Computed values

crystal & space group & system & theory & remark & result \\
\hline
Y4IrSe2S & Imma, #74 & recoil-free γ-ray resonance absorption by iridium-193 & r2SCAN & - & Ir quadrupole splitting -4.15 mm/s; electric field gradient V_zz at Ir -26.9 ×10²¹ V/m²; (V_xx − V_yy)/V_zz at the Ir site 0.04 \\
orthorhombic Bi2SiO5(110) covered by hexagonal Ta2GaC(0001) & - & - & r2SCAN+rVV10 with HSE06 band edges & this method failed a lab check: a barrier's change between two metals on one substrate & n-type barrier height 0.87 eV \\
KOsTeO6 & P312, #149 & - & r2SCAN & - & magnitude of the Os quadrupole coupling constant 184 MHz; highest zero-field quadrupole resonance frequency of the Os nuclei 92.3 MHz \\
Bi4SiSe7 & P-3m1, #164 & vacant Bi site, site 2d at 1/3 2/3 0.15 & r2SCAN+rVV10 with HSE06 band edges & further charges may be stable; By its imaginary polar vibration the perfect crystal would distort at 0 K, and these numbers are for the undistorted form & charge-state transition level (+1/0) referenced to the VBM 0.29 eV \\
cubic BaZrO3 & - & Zr self-interstitial & HSE06 & further charges may be stable & charge-state transition level (+4/+2) referenced to the VBM 3.77 eV; charge-state transition level (+4/+2) under the CBM 0.92 eV \\
Ta2PtAl & Immm, #71 & - & r2SCAN & - & (V_xx − V_yy)/V_zz at the Ta site 0.06; electric field gradient V_zz at Pt 27.6 ×10²¹ V/m²; (V_xx − V_yy)/V_zz at the Pt site 0.81 \\
Rb2AuCl & Cmcm, #63 & - & r2SCAN+rVV10 & - & electric field gradient V_zz at Au 19.5 ×10²¹ V/m²; (V_xx − V_yy)/V_zz at the Au site 0.23; magnitude of the Au quadrupole coupling constant 257 MHz; highest zero-field quadrupole resonance frequency of the Au nuclei 130 MHz \\
Mg3Au2Ga & P4/mmm & 197Au Mössbauer spectrum & r2SCAN & - & Au quadrupole splitting 0.11 mm/s \\
Y3CoRu2 & P4/mmm, #123 & - & r2SCAN+SOC & - & m_L(Ru) with spins along the c direction 0.004 μB \\
Ba3V2Se8 & R-3m & - & r2SCAN+SOC & The undoped crystal's own electrons and holes change the coefficient by 10 μV/K or more up to 10¹⁸ per cm³ at 900 K, and the second set's often at heavier doping and lower temperature too. Those values hang on the gap, and on giving electrons and holes the same relaxation time. r2SCAN usually makes a gap too narrow. HSE06 gives these bands a gap of 1.50 eV & c-axis Seebeck coefficient α_c (undoped, T = 600 K) -366 μV K⁻¹; c-axis Seebeck coefficient α_c (undoped, T = 900 K) 133 μV K⁻¹ \\
Ba8GaGe2 & C2/m & - & r2SCAN & - & magnitude of the Ge quadrupole coupling constant 11.5 MHz; highest zero-field quadrupole resonance frequency of the Ge nuclei 1.85 MHz \\
Ti2Mn2Ir2GaGe & P-4m2, #115 & recoil-free γ-ray resonance absorption by iridium-193 & r2SCAN & - & Ir quadrupole splitting -1.04 mm/s; electric field gradient V_zz at Ir -6.39 ×10²¹ V/m²; (V_xx − V_yy)/V_zz at the Ir site 0.60 \\
Zr5Ru4Pt & P4/mmm, #123 & - & r2SCAN & - & electric field gradient V_zz at Pt -2.77 ×10²¹ V/m²; (V_xx − V_yy)/V_zz at the Pt site 0.00 \\
NaLi4Ag3F12 & Im-3, #204 & - & HSE06 & - & size of the largest magnetic moment inside any silver atomic sphere 0.48 μB \\
TaAuAl & I4mm & - & r2SCAN & - & electric field gradient V_zz at Au -6.72 ×10²¹ V/m²; (V_xx − V_yy)/V_zz at the Au site 0.00 \\
Al2CS & P-4m2, #115 & - & r2SCAN & - & largest electro-optic tensor element r_ij 0.42 pm/V; largest EO figure of merit n³r 6.60 pm/V; maximum electro-optic figure of merit n³r/ε (ε along the field) 0.68 pm/V \\